DFT results

Compound	System	Theory	Remark	Infrared intensity (per cell, field normal to the surface) [km/mol]
Si(001)-(2×1):H surface (termination intact outside the sites involved)	band of the Ge-Si stretch of SiH3 bonded to Ge (mixed with the motion of the slab's own bonds; one mode per cell) at the reacting site after the step SiH4(g) → SiH3* + H* (at the two atoms of one dimer (bare Si and bare Ge)), 2.4 nm² supercell	DFT-PBEsol	not checked against measurements; the product may have lower forms	0.0
silylated amorphous SiO$_2$ at coverages of 2.1 nm⁻² for OSi(CH3)3 and 2.1 nm⁻² for OH	band of the rock of CH3 bonded to Si (mixed with the antisymmetric Si-C stretch of CH3 bonded to Si; the 2nd highest in wavenumber of 3 such; 6 modes per cell), 1.5 nm² supercell	DFT-PBEsol	not checked against measurements; one small patch, and a learned potential made the glass	49